CsGdS2 in R-3m, Rb substituting for Cs, 1 in 7
functional: GGA-PBEsol
unit-cell parameter a: 4.080 Å
lattice parameter c: 23.64 Å
average distance from the dopant site to its 6 nearest neighbors: 3.399 Å
relative change in volume per atom: -0.658 %

GaPOS3 in P1, Cl substituting for O, 25% Cl
functional: HSE
unit-cell parameter a: 5.521 Å
lattice parameter b: 5.695 Å
lattice parameter c: 5.674 Å
average distance from the impurity site to its closest neighbour: 2.192 Å
relative change in volume per atom: 4.579 %

monoclinic lanthanum vanadate, point defect Ti_V, substituted fraction x = 1/4
functional: HSE
unit-cell parameter a: 6.795 Å
lattice parameter b: 7.217 Å
lattice parameter c: 8.411 Å
average distance from the dopant site to its 4 nearest neighbors: 1.820 Å
relative change in volume per atom: 1.591 %

In₅GaN₆ in P2, point defect Al_In (site 2 of 3), substituted fraction x = 1/10
functional: r²SCAN
unit-cell parameter a: 4.859 Å
lattice parameter b: 4.859 Å
lattice parameter c: 7.710 Å
average distance from the dopant site to its 4 nearest neighbors: 1.948 Å
relative change in volume per atom: -3.166 %

Ba₂Ag₃GaAl₄ in C222, point defect Sr_Ba, substituted fraction x = 1/6
functional: r²SCAN
unit-cell parameter a: 6.433 Å
lattice parameter b: 6.469 Å
lattice parameter c: 11.14 Å
average distance from the dopant site to its 16 nearest neighbors: 3.518 Å
relative change in volume per atom: -1.218 %

InAlPAs in I2₁2₁2₁, point defect Sb_As, substituted fraction x = 1/10
functional: r²SCAN
unit-cell parameter a: 5.807 Å
lattice parameter b: 5.813 Å
lattice parameter c: 11.58 Å
average distance from the dopant site to its 4 nearest neighbors: 2.679 Å
relative change in volume per atom: 1.200 %

Pd₅AuIn₃ in P6₃/mcm
functional: r²SCAN
unit-cell parameter a: 7.913 Å
lattice parameter c: 5.642 Å

MnAl₁₂ in Im3̄, point defect Pb_Mn, substituted fraction x = 1/4
functional: r²SCAN
unit-cell parameter a: 7.518 Å
average distance from the dopant site to its 12 nearest neighbors: 2.950 Å
relative change in volume per atom: 4.221 %

gallium(II) selenide in Cm
functional: r2SCAN+D3(BJ)
unit-cell parameter a: 6.502 Å
lattice parameter b: 3.758 Å
lattice parameter c: 8.322 Å
mass density: 5.032 g/cc
⟨dNN⟩: 2.443 Å
avg. distance from Se to its 3 NNs: 2.456 Å
measured: GaSe (hexagonal, P63/mmc): density = 5.03 g/cm³

HfMoN₂ in P312, point defect Bi_Mo (site 3 of 3), substituted fraction x = 1/9
functional: r²SCAN
unit-cell parameter a: 5.195 Å
lattice parameter c: 5.803 Å
average distance from the dopant site to its 6 nearest neighbors: 2.462 Å
relative change in volume per atom: 3.640 %

FeP in C2/m
functional: GGA-PBEsol
unit-cell parameter a: 5.598 Å
lattice parameter b: 6.297 Å
lattice parameter c: 2.992 Å
mass density: 6.477 g/cc
⟨dNN⟩: 2.231 Å
avg. distance from Fe to its 6 NNs: 2.265 Å
measured: FeP (orthorhombic, Pnma): density = 6.07 g/cm³

FeMnAl₂ in P4/mmm, point defect Zn_Fe, substituted fraction x = 1/8
functional: r²SCAN
remark: doubtful
unit-cell parameter a: 2.926 Å
lattice parameter c: 6.134 Å
average distance from the dopant site to its 8 nearest neighbors: 2.608 Å
relative change in volume per atom: 5.442 %